Simulation summary

Crystal & Symmetry & System & Theory & Remark & ΔH_f [eV atom⁻¹] & expt. \\
\hline
Ga2In4P3Sb3 & Cm, monoclinic & - & PBEsol & - & -0.12 & - \\
SnGeBi3SbSe8 & - & sheet & LDA & - & -0.24 & - \\
MgO3Sn2 & Cmc2_1, orthorhombic & isolated sheet, layer count 1 & SevenNet-l3i5+D3(BJ) (machine-learned potential) & - & -1.61 & - \\
AlGa3In8P12 & P1, triclinic & - & PET-OMAD-S (machine-learned potential) & - & -0.27 & - \\
IrRhPt2O8 & Immm & - & MACE-MPA-0 (machine-learned potential) & - & -0.78 & - \\
FeSi-type AlPt & - & - & PET-OMAD-S (machine-learned potential) & - & -1.04 & formation enthalpy -47.95 kcal/mol (298 K) \\
MoSi2-type Au2Al & I4/mmm & - & PBEsol & - & -0.36 & Au2Al (γ): formation enthalpy -104.7 kJ/mol \\
Sb2SeTe2 & R3m & sheet, 1 layer & r2SCAN+D4 & doubtful: it includes the strain energy of another functional's geometry & -0.11 & - \\